DFT results

| compound | space group | case | theory | result |
|---|---|---|---|---|
| FeCoRhGa | F-43m | - | r2SCAN with spin–orbit coupling | spin magnetisation 1.16 T |
| CrSnS2 | R-3m | - | DFT (r2SCAN) | log moment slope with log volume 0.39; hydrostatic bulk modulus 65.5 GPa |
| ordered Ga0.875Al0.125Sb | F-43m | - | r2SCAN+rVV10 | elastic constant (C11) 88.5 GPa; elastic constant (C12) 40.0 GPa; elastic constant (C44) 43.7 GPa |
| C10H16FeN6O2 | Cc | - | r2SCAN+rVV10 | electron mass (along a) 2.7 m_e; electron mass (along b) 5.6 m_e |
| K2CuP2O7 | Pnma | - | r2SCAN+U | electrons per atom (filled shells, O 2p) 5.1; band centre from the valence band top (filled shells, O 2p) -2.75 eV |
| WIr | P4/mmm | - | DFT (r2SCAN) | plasma frequency 7.34 eV; rms Fermi velocity 8.83 ×10⁵ m/s; resistivity times mean free path 8.32 ×10⁻¹⁶ Ω m²; lowest plasma frequency 6.74 eV; highest plasma frequency 7.62 eV; resistivity times mean free path along best axis 7.61 ×10⁻¹⁶ Ω m² |
| FrNbTe3 | P6_3mc | - | r2SCAN+rVV10 | resistivity times mean free path along worst axis 148 ×10⁻¹⁶ Ω m² |
| Nb8Co2RhSb4 | I-42m | - | DFT (r2SCAN) | states at Fermi level with spin-orbit coupling 0.71 per eV per atom |
| Li3PrBi2 | P-3m1 | - | DFT (r2SCAN) | elastic constant (C11) 87.4 GPa; elastic constant (C12) 15.4 GPa; elastic constant (C13) 18.2 GPa; elastic constant (C33) 80.9 GPa; elastic constant (C44) 31.2 GPa; elastic constant (C14) -15.5 GPa |
| La2AuZn | Fm-3m | 197Au Mössbauer resonance | DFT (r2SCAN) | quadrupole splitting (Au) 0.00 mm/s |
| BaTiTeO6 | P312 | - | DFT (r2SCAN) | mean Bader basin volume (Ba) 25.8 Å³; mean Bader basin volume (Ti) 6.9 Å³; mean Bader basin volume (Te) 8.6 Å³; mean Bader basin volume (O) 15.8 Å³ |
| RhPd | P3m1 | - | DFT (r2SCAN) | formation energy 0.06 eV/atom |
| Hf4PdAg | P4/mmm | - | DFT (r2SCAN) | wavelength (dip in reflectance) 610 nm; reflectance (dip in reflectance) 51 % |
| Cm4NiRh3 | Pmm2 | - | DFT (r2SCAN) | mean Bader charge (Cm) 1.17 e; mean Bader charge (Ni) -0.91 e; mean Bader charge (Rh) -1.26 e |
| Sr2PbSi3O9 | P-1 | - | DFT (r2SCAN) | energy above hull 5 meV/atom; cohesive energy 6.03 eV/atom; density 4.67 g/cm³; formation energy with spin-orbit coupling -2.945 eV/atom |
| Hf6IrAl2 | P-62m | - | DFT (r2SCAN) | absorption of a small sphere in water (400 to 700 nm) 14 μm²/μm³; absorption of a small sphere in water (700 to 1350 nm) 5.5 μm²/μm³ |
| ordered Hf0.5Zr0.5Nb | Cmm2 | - | DFT (r2SCAN) | states at the Fermi level per eV per atom of its element (Hf 5d) 1.28; states at the Fermi level per eV per atom of its element (Zr 4d) 1.26; states at the Fermi level per eV per atom of its element (Nb 4d) 1.10 |
| Zr6Ti12O | R-3m | - | DFT (r2SCAN) | reflectance (450 nm) 57 %; reflectance (550 nm) 60 %; reflectance (633 nm) 61 %; reflectance (650 nm) 60 % |
| BaRhPdSi2 | I-4m2 | - | DFT (r2SCAN) | reflectance (450 nm) 40 %; reflectance (550 nm) 42 %; reflectance (633 nm) 57 %; reflectance (650 nm) 59 % |
| Tb5Tl3 | I4/mcm | - | DFT (r2SCAN) | net moment without 4f moments 1.11 μB per formula unit; magnetisation without 4f moments 0.056 T; spin polarisation at Fermi level percent without 4f moments 56 |
| Zr4InC2Te | P-6m2 | - | DFT (r2SCAN) | resistivity times mean free path along worst axis 84.1 ×10⁻¹⁶ Ω m² |
| Hf2TiN3 | I4/mmm | - | DFT (r2SCAN) | mean Bader basin volume (Hf) 10.7 Å³; mean Bader basin volume (Ti) 8.8 Å³; mean Bader basin volume (N) 12.0 Å³ |
| HfMo2O8 | P-31c | - | r2SCAN+rVV10 | distance to the next valence band 0.00 eV |
| LaRhPdGe2 | P4/nmm | - | hybrid DFT (HSE06) | calculated band gap 0.00 eV |